DFT-HSE06 gives Pd_Si in β-trisilicon tetranitride (space group P63/m) (charge -2, spin 1, about Cs symmetry, nucleus: Pd with 4 N at 2.03 to 2.06 Å, part of the defect and with the most spin) (remark: transition-metal guests' couplings missed their lab check; the orbital term is left out, and may be large) a ¹⁰⁵Pd isotropic hyperfine parameter a of 51.8 MHz and a b(¹⁰⁵Pd) [A∥ = a + 2b] of -11.0 MHz.